DFT results

Within optB88-vdW//rev-vdW-DF2, Rh(acac)(CO)₂_ad → Rh(CH₃C(O)CHC(CH₂)O)(CO)₂_ad + H_ad on rhodium (211) bearing 4.5 preadsorbed Si per nm² (1.78 nm² cell, acac: acetylacetonate) (remark: the same calculation in rev-vdW-DF2 missed its lab check on clean surfaces' barriers) is found to have a barrier height from the adsorbed reactant to the transition state of 0.71 eV, an apparent activation energy relative to the gas-phase reactant of -2.73 eV and a ΔEa,app (covered − clean), with gas-phase reference states of 0.67 eV.
Within rev-vdW-DF2, the reaction O2* → 2 O* on Ru(10-15) precovered with 2.4 Me-amd per nm² (1.69 nm² cell, Me-amd: N,N'-dimethylacetamidinate) (remark: this method missed its lab check on clean surfaces' barriers; an adsorbed state may be short-lived; it may split as it lands) is found to have a barrier height from the adsorbed reactant to the transition state of 0.01 eV.
the reaction Ir(MeCp)(chd)* → Ir(chd)* + (MeCp)* on Ir(111) precovered with 5.6 CO per nm² (1.61 nm² cell, chd: 1,3-cyclohexadiene) was studied in r2SCAN+rVV10//rev-vdW-DF2 (remark: the same calculation in rev-vdW-DF2 missed its lab check on clean surfaces' barriers; includes a transfer of charge that depends on the cell, and is probably overstated; DFT didn't follow the whole path), where its barrier height from the adsorbed reactant to the transition state equals 0.76 eV.
Within RPBE//rev-vdW-DF2, the reaction MoH2Cp2* → MoH2(Cp)* + (Cp)* on Mo(110) precovered with 11.4 NH per nm² (in-plane cell area 1.75 nm²) (remark: it may split as it lands; the reactant is unbound in this method, so this means little) is found to have a barrier height from the adsorbed reactant to the transition state of 2.67 eV.